Simulation summary

crystal & case & theory & remark & log10 of the prefactor of desorption of the gaseous product in s⁻¹ (250 °C) & log10 of the rate constant of desorption of the gaseous product in s⁻¹ (250 °C) \\
\hline
OH-terminated amorphous SiO$_2$ (4.1 OH nm⁻²) & reaction O-H* + MoCp2H2 → O-MoH(C5H5)2* + H2 (MoCp2H2 = bis(cyclopentadienyl)dihydridomolybdenum), in-plane cell area 1.45 nm², pressure of the gas 10 Pa & transition-state theory on r2SCAN+rVV10 & not checked against measurements; one patch of a glass that a learned potential made; the reference surface relaxed to a lower form; the slab has a lower form; the surface rearranged as it relaxed & 12.3 & 12.6 \\
Ge(100)-(2×1), with one H on each dimer atom & reaction Ge-H* + Ge2H6 → Ge-GeH2(GeH3)* + H2, 1.28 nm² cell, gas at 10 Pa & transition-state theory on r2SCAN+rVV10 & not checked against measurements & 11.0 & 11.7 \\